DFT (PBEsol) gives a single Mo adatom on W(110) with 0.25 ML Cr substituted into the top layer (remark: the added element's arrangement is assumed) a shortest interatomic distance to Cr at the equilibrium adsorption site (lowest in energy) of 2.21 Å, a had at the global-minimum site (zero at the clean surface's outermost atom) of 1.67 Å, a Bader charge at the preferred adsorption site of -0.12 e and an abs(ms) of the adatom from Hirshfeld partitioning, lowest-energy adsorption site of 0.00 μ_B.